compound  space group  functional  distance to the next valence band [eV]
LiBaClF2  Cmcm  r2SCAN meta-GGA  0.13
CuRhSnS$_{4}$  Imma  r2SCAN meta-GGA  0.08
TlVO$_{2}$(TeO$_{3}$)  Pna2$_{1}$  r2SCAN meta-GGA  0.00
AgTa(AsO4)2  P-3m1  r2SCAN meta-GGA  0.00
SrOsO$_{5}$  Cc  r2SCAN meta-GGA  0.01
trigonal CsSrIrCl6  P312, No. 149  r2SCAN+rVV10  0.00
NaSr3SbO6  R-3c  r2SCAN meta-GGA  0.00
CsTbMgTe$_{3}$  Cmcm  r2SCAN+rVV10  0.03
LiCuO  I4/mmm  r2SCAN meta-GGA  0.48
K$_{3}$CuS$_{2}$  R$\bar{3}$c  r2SCAN+rVV10  0.00
CaMgMo$_{2}$O$_{8}$  I$\bar{4}$m2  r2SCAN meta-GGA  0.01
K4PH  C2/c  r2SCAN+rVV10  0.00